First-principles data

We ran DFT-PBEsol on the (100) surface of TaMo3 (P4/nmm) (9.5 Å film) and found that its DOS within ~0.2 eV of EF is 0.964 states/eV per atom.
When the neutral lithium vacancy (V_{Li}) in KLi6BiO6 (R-3m) (pure-element reservoirs, 28-atom supercell) is calculated with DFT-PBEsol, the energy of formation is 4.4 eV.
We ran DFT-HSE06 on TaRuCu2 (I4/mmm) (remark: doubtful: it includes the strain energy of another functional's geometry) and found that its formation energy is -0.1 eV/atom.
When a (110)-oriented ScZrZn2 surface (Fm-3m) (film thickness 9.3 Å) is calculated with r2SCAN+SOC, the DOS within ~0.2 eV of EF is 0.866 states/eV per atom.
We ran rev-vdW-DF2 on a neutral vanadium-on-germanium antisite in V6Ge2P (P31m) (periodic cell with 27 atoms) and found that its DOS within ~0.4 eV of EF is 0.793 states/eV per atom.
We ran DFT-r2SCAN on VWSiC3 (Cm) and found that its volume per atom is 12 Å³ per atom.
We ran DFT-r2SCAN on the neutral silicon vacancy (V_{Si}) in titanium monosilicide (Cmcm) (periodic cell with 24 atoms) and found that its DOS within ~0.4 eV of EF is 0.570 states/eV per atom.
We ran DFT-PBEsol on a neutral tungsten-on-molybdenum antisite (W_{Mo}) (14-fold site) in WMo (R3) (periodic cell with 32 atoms) and found that its DOS within ~0.4 eV of EF is 0.542 states/eV per atom.
We ran rVV10 on an oxygen-on-chlorine substitution (O_{Cl}) in CdSnSCl2 (Cmcm) (site fraction 1/12) and found that its substitution energy E_sub is 1.0 eV.
We ran r2SCAN+D3(BJ) on Pt5S3Se6Te (P3m1) and found that its unit cell dimension a is 3.711 Å and its c lattice constant is 25.77 Å.
We ran HSEsol+SOC on a (001) film of CuBiO3 (about 13 Å thick (on the ordered crystal's own axes), with Sb for the outermost Bi) and found that its theoretical Eg is 1.6 eV.
When a scandium-on-hafnium substitution (Sc_{Hf}) in HfNiCuIn (P-3m1) (site fraction 1/8) is calculated with DFT-r2SCAN, the unit cell dimension a is 4.317 Å, the c lattice constant is 7.974 Å, the average bond length at the dopant site (14 nearest neighbors) is 2.962 Å and the change in average atomic volume is 0.233 %.
When Nb2CSTe (P3m1) is calculated with TASK, the theoretical Eg is 0.0 eV.
We ran DFT (LDA) on an antimony-on-copper substitution (Sb_{Cu}) in Cu3Au-type PtCu3 (site fraction 1/24) and found that its DOS within ~0.4 eV of EF is 0.324 states/eV per atom.
We ran DFT-r2SCAN on a zinc-on-cobalt substitution (Zn_{Co}) (site 1 of 3) in TiRu2IrCo4 (C2/m) (site fraction 1/16) and found that its spin polarisation in the vicinity of the Fermi level is -28.98 % and its maximum site-projected spin moment is 1.839 Bohr magnetons.
When Ge5Si2 (R3m) is calculated with DFT-r2SCAN, the unit cell dimension a is 3.961 Å and the c lattice constant is 67.88 Å.
We ran PET-OMat-S (machine-learned potential) on a (11-20)-oriented La2RhSe surface (R-3m) (film thickness 8.2 Å) and found that its surface energy per unit area is 0.8 J/m2.
We ran DFT-r2SCAN on the neutral fluorine vacancy (Vac_{F}) in BaV2F6 (P-31m) (periodic cell with 27 atoms) (remark: not the ground state) and found that its average outward relaxation of the first-neighbor shell around the defect is -0.105 Å and its largest displacement of a host atom is 0.130 Å.
When the (110) surface of Ag13In2 (P-1) (7.8 Å film) is calculated with DFT-r2SCAN, the average distance from each atom to its closest neighbor is 2.832 Å, the film thickness measured between the outermost atomic centers is 6.954 Å and the minimum nearest-neighbour distance is 2.812 Å.
When ScNi2Ag (P4/mmm) is calculated with SevenNet-l3i5 (machine-learned potential), the shear modulus (VRH average) is 45.83 GPa, the Young's modulus E in the Hill approximation is 123.1 GPa, the c11 is 173.4 GPa, the c12 is 103.3 GPa, the c13 is 111.4 GPa and the c33 is 180.7 GPa.
When Mn substituting for B in Mg3BN3 (P63/mmc) (1 in 6) is calculated with B3PW91, the theoretical maximum bandgap in the neighbourhood of the Fermi energy is 2.006 eV, the theoretical energy of the lowest unoccupied state relative to the highest occupied state is 2.006 eV, the total magnetic moment per cell is 4 Bohr magnetons and the maximum site-projected spin moment is 3.678 Bohr magnetons.
We ran TM on a neutral native rhodium interstitial (Rh_{i}) in BaRhO6I (P312) (periodic cell with 27 atoms) and found that its total magnetic moment per cell is 1 Bohr magnetons and its maximum site-projected spin moment is 0.420 Bohr magnetons.
When the (101) surface of PtAuSn4 (P4/mmm) (15.2 Å film) is calculated with AM05 (remark: doubtful: it includes the strain energy of another functional's geometry), the surface energy per unit area is 0.6 J/m2.
We ran DFT-r2SCAN on Sc3AuO6 (P-1) and found that its reciprocal of the direction-averaged inverse hole effective mass is 1.761 mₑ.
When a (100)-oriented FrNaH2 surface (P4/nmm) (film thickness 18.0 Å) is calculated with DFT-HSE06, the ionisation energy is 4.2 eV.
We ran HISS on Co2Au10InSn3 (Cm) (remark: doubtful: it includes the strain energy of another functional's geometry) and found that its mixing energy relative to CoAu5In2 and CoAu5Sn2 in the Pm structure is -36.51 meV per atom.
When the (11-20) surface of Ga4NP2As (P3m1) (5.6 Å film) is calculated with DFT-r2SCAN, the ionisation energy is 5.6 eV.
When a hafnium-on-scandium substitution (Hf_{Sc}) in CaMgScIn (F-43m) (site fraction 1/8) is calculated with DFT-r2SCAN, the unit cell dimension a is 7.382 Å, the average bond length at the dopant site (8 nearest neighbors) is 3.163 Å and the change in average atomic volume is -0.591 %.
We ran DFT-r2SCAN on a hafnium-on-tantalum substitution (Hf_{Ta}) in wolframite-type scandium orthotantalate (with 12.5% hafnium) and found that its unit cell dimension a is 4.819 Å, its cell length b is 5.697 Å, its c lattice constant is 5.133 Å, its average bond length at the dopant site (6 nearest neighbors) is 2.082 Å and its change in average atomic volume is 0.832 %.
When a (11-20)-oriented Ti2PtAgAl2 surface (P-6m2) (film thickness 4.4 Å) is calculated with DFT-PBEsol, the surface energy per unit area is 1.7 J/m2.
We ran DFT (LDA) on corundum-type Ti2O3 (R-3c) and found that its DOS within ~0.4 eV of EF is 0.602 states/eV per atom.
When a (100)-oriented AgCuZn2 surface (I-4m2) (film thickness 3.7 Å) is calculated with SCAN+rVV10, the vacuum work function is 4.3 eV.